Calculations on initially clean Mo(110) after adsorption of 7.2 H atoms per nm² (A = 0.84 nm² per surface cell) with rev-vdW-DF2//r²SCAN+rVV10 (remark: r2SCAN+rVV10 missed its lab check on level shifts) yield a work function of 4.88 eV and a change in work function from the unmodified surface of 0.10 eV.

Calculations on an adlayer of hfac on Ir(111) (1.61 nm² cell, hfac: hexafluoroacetylacetonate) with rev-vdW-DF2 (remark: lies above a mixture of thinner and denser layers in rev-vdW-DF2) yield a work function (1.2 per nm²) of 6.06 eV and a mean Bader charge per adsorbate (1.2 per nm²) of -0.82 e.